According to r²SCAN, an O atom (bonded to 1 In and 2 Ga; 2.78 Å from the defect) at an O vacancy holding two H (charge 0; as two H on metals; the missing O was bonded to 3 In and 1 Zn; nearest metals Zn at 1.9 Å, In at 2.2 Å, In at 2.2 Å, In at 2.3 Å and Zn at 3.0 Å) in InGaZnO₄ (amorphous) (remark: not checked against measurements; a learned potential made the glass; with the core hole its sign may differ) has an initial-state ΔBE(O 1s) vs. the O mean in the defect-free film of -0.01 eV and an O 1s binding energy shift in the initial-state approximation, relative to the same atom without the defect of 0.26 eV.
At the r²SCAN level, an O vacancy holding one H in amorphous Ga-Zn oxide (Ga:Zn = 1:5) (charge 0, with H bonded to Ga at 1.61 Å, Zn at 1.92 Å, and 2.77 Å from the nearest O) (remark: a learned potential made the glass) shows a net Bader charge of H of -0.46 e.
According to r²SCAN, Bᵢ in monoclinic HfO₂ in P2₁/c (overall spin moment 0 μB when the defect charge is -1, 1 μB when it is -2) (remark: one charge is never the lowest (negative U); such energies were too low in their lab check) has a vertical excitation energy from the defect level to the CBM, initial charge state -2 of 1.73 eV.
At the LC-ωPBE-D3(BJ)/SMD//B3LYP-D4 level, the aqueous reaction Si(OH)3(C≡CH) + HF → C2H2 + SiF(OH)3 (undissociated solutes at 1 mol L⁻¹ in pure water, no explicit solvent molecules) (remark: checked against only a few measurements; the continuum hydrates HF too weakly) shows a Gibbs free energy of reaction at 25 °C of -99.8 kJ mol⁻¹.
According to r²SCAN with HSE06 band edges, Se_{O} in quartz (SiO₂) in P3₂21 (remark: the host's gap may be too narrow; the carriers probably lie mostly on the host's atoms) has a (+1/0) charge transition level above the VBM of 2.18 eV and a (+1/0) charge transition level below the CBM of 5.61 eV.
According to PBE0-D3(BJ)/SMD//B3LYP-D4 with no outer waters, the aqueous conversion of [Co(C3H2O4)(H2O)4]⁺ (octahedral, singlet, ligand bound by 2 carboxyl O) to [Co(C3H3O4)(OH)(H2O)4]⁺ (octahedral, quintet, ligand bound by 1 carboxyl O, protonated at carboxyl O) (balanced by liquid water; ligand, in any protonation state: malonate) (remark: not checked against measurements) has a ΔG⦵ at 25 °C of 14.2 kJ mol⁻¹.
At the CCSD(T)//PBE0-D3(BJ) level, the gas-phase reaction SiBr(CH3)3 → Si(CH2)(CH3)2 + HBr (remark: the same calculation in ωB97M-V missed its lab check on main-group barriers; the saddle lies below the separated products) shows an activation enthalpy at 298 K (one step) of 302.2 kJ mol⁻¹.
At the PBEsol (partly with r²SCAN force constants) + T-matrix and Boltzmann transport level, K_{Ga} in alpha-GaN (direction-averaged, q = -2, n_def = 1e20 cm⁻³, carrier-phonon scattering not included) (remark: the same calculation in r2SCAN missed its lab check on dopants that give free carriers) shows a κ_L (300 K, defect mass perturbation only) of 179 W/m·K.
At the HSE level, C_{As}–Vac_{As} in zinc-blende GaAs (lowest-energy configuration for each charge state) shows a formation enthalpy change ΔH_f of the defect (q = +2, E_F = E_VBM) at -1.5% hydrostatic volumetric strain of -42 meV, a formation enthalpy change ΔH_f of the defect (q = +2, E_F = E_VBM) at +1.5% hydrostatic volumetric strain of 32 meV, an E_f(ε) − E_f(0) for charge state q = +2 with E_F at the VBM, biaxial strain ε = -2% in the (001) plane, most favorable orientation of 20 meV, an E_f(ε) − E_f(0) for charge state q = +2 with E_F at the VBM, biaxial strain ε = +2% in the (001) plane, most favorable orientation of 229 meV, a strain-induced shift in formation energy for the lowest-energy defect orientation, uniaxial stress along [110], -1% strain, q = +2, E_F = E_VBM of 88 meV and a strain-induced shift in formation energy for the lowest-energy defect orientation, uniaxial stress along [110], +1% strain, q = +2, E_F = E_VBM of 41 meV.
At the PBEsol + non-self-consistent spin-orbit coupling on rescaled r²SCAN geometries level, a suspended (100)-oriented film, 1.46 nm in thickness, of PtAl in P2₁3 (12 atomic layers, both surfaces Al/Pt-terminated and cut 0.92 Å above the next Al/Pt plane, T = 300 K, transport along the higher-conductivity in-plane <100> direction) (remark: not checked against measurements) shows a width-normalized ballistic conductance of 4.82 G₀/nm, a G_ballistic/A of 0.256 ×10¹⁵ S/m², a ratio of ballistic conductance per cross-sectional area to that of the bulk of 1.29 and a bulk-normalized conductivity (CRTA, same τ as bulk) of 1.19.
At the r²SCAN level, a Ga atom (bonded to 5 O; 3.93 Å from the defect) at an O vacancy holding one H (charge -1; as H on metal; the missing O was bonded to 4 Ga; nearest metals Ga at 1.9 Å, Ga at 2.1 Å, Ga at 2.2 Å, Ga at 2.3 Å and Ga at 3.2 Å) in amorphous Ga2O3 (remark: not checked against measurements; a learned potential made the glass; metals trap two of the electrons, and in HSE06 such forms are almost never as stable as charge +1; without the cell's charged background, about 0.2 eV higher per unit of positive charge; with the core hole its sign may differ) shows an initial-state ΔBE(Ga 1s) vs. the Ga mean in the defect-free film of -0.28 eV and a Ga 1s binding energy shift in the initial-state approximation, relative to the same atom without the defect of -0.06 eV.
At the PBEsol on HSE06 geometries level, Se_{Si}–Vac_{Si} in Si-I (charge 0, spin 1, about C3v symmetry, nucleus: Si with 4 Si at 2.36 to 2.37 Å, 3.99 Å from the atom with the most spin, mean of 6 alike) (remark: the ground state is unsure; the isotropic part lacks core polarization) shows a ²⁹Si isotropic hyperfine coupling constant of -9.67 MHz and a ²⁹Si dipolar hyperfine coupling T (A∥ = a_iso + 2T) of -1.77 MHz.
According to RPBE//rev-vdW-DF2, the reaction CCHCHCCHO* → CHCHCCHO* + C* on Ir(111) has an activation energy (E_a) relative to the adsorbed reactant state of 1.14 eV.
At the r²SCAN+SOC + Boltzmann transport with a constant mean free path level, hexagonal Laves phase WBe₂ (r2SCAN-relaxed structure) (remark: the same calculation in r2SCAN missed its lab check; the mean Hall coefficient's sign depends on the scattering that is assumed) shows a weak-field ordinary Hall coefficient at 295 K with the magnetic field along the a axis of 4.43 ×10⁻¹⁰ m³/C, an ordinary Hall resistivity per unit field ρ_H/B at 295 K for weak B along c (negative for electron-like conduction) of 2.62 ×10⁻¹⁰ m³/C and a direction-averaged initial slope dρ_H/dB of the ordinary Hall resistivity at 295 K (negative if electron-like) of 3.83 ×10⁻¹⁰ m³/C.
At the HISS level, interstitial C in zinc-blende SiGe in F-43m (an ordered alloy, net spin 0 μB at charge 0 and 1 μB at charge -1) shows an offset ΔQ of the potential energy curve minima for charge states 0 and -1 of 2.10 amu^½ Å and a peak atomic displacement for the 0/-1 charge-state pair of 0.22 Å.
At the optB88-vdW//rev-vdW-DF2 level, a (110) slab of PtSi in Pnma (outer planes as cut: Pt2/Si/Si/Pt at depths of 0.0/0.6/1.0/1.5 Å, axes: 5.7 × 3.6 × 6.0 Å) (remark: not checked against measurements) shows a WF of 5.2 eV. Measurements on PtSi (Pnma) find a work function of 5.4 eV (approximate mid-value of reported values).